Q: What does DFT-PBEsol give for tetragonal La3GaO(110) in P4/mmm, tetragonal (film thickness 8.0 Å)?
A: The E_surf is 0.7 J/m².

Q: What does PET-OMat-S (machine-learned potential) give for the (010) surface of HfAu5 in Cmmm (12.0 Å film)?
A: The E_surf is 0.8 J/m².

Q: What does DFT-PBEsol give for monoclinic AuAg5Zn6(100) in C2/m, monoclinic (film thickness 20.3 Å)?
A: The E_surf is 1.0 J/m².

Task: estimate the DFT (r2SCAN) result for trigonal NiSiP2(11-20) in P3m1, trigonal (film thickness 6.9 Å).
Answer: E_surf 1.1 J/m²

Q: What does r²SCAN+SOC give for tetragonal Sc2NbZn(110) in P4/mmm, tetragonal (film thickness 4.3 Å)?
A: The E_surf is 1.3 J/m².

Task: estimate the DFT (r2SCAN) result for orthorhombic Ag2GeS3(100) in Imm2, orthorhombic (film thickness 3.8 Å).
Answer: E_surf 0.2 J/m²

Q: What does BLYP give for tetragonal LaIr2Ga2(100) in P4/nmm, tetragonal (film thickness 8.5 Å) (remark: doubtful: it includes the strain energy of another functional's geometry)?
A: The E_surf is 1.0 J/m².

Q: What does PET-OMat-S (machine-learned potential) give for trigonal PtAgBi2(10-10) in P-3m1, trigonal (film thickness 7.7 Å)?
A: The E_surf is 0.5 J/m².

Task: estimate the HSE12 result for tetragonal YPd3Au4(100) in I4/mmm, tetragonal (film thickness 8.1 Å) (remark: doubtful: it includes the strain energy of another functional's geometry).
Answer: E_surf 1.1 J/m²

Q: What does DFT (r2SCAN) give for orthorhombic Cu6Zn5Al(010) in Cmmm, orthorhombic (film thickness 18.9 Å)?
A: The E_surf is 1.4 J/m².

Q: What does DFT (r2SCAN) give for the (110) surface of BaZn2 in Imma (4.2 Å film) (remark: doubtful: it includes the strain energy of another functional's geometry)?
A: The E_surf is 0.5 J/m².

Q: What does r²SCAN+rVV10+SOC give for orthorhombic TaMoB(001) in Cmcm, orthorhombic (film thickness 7.9 Å)?
A: The E_surf is 4.0 J/m².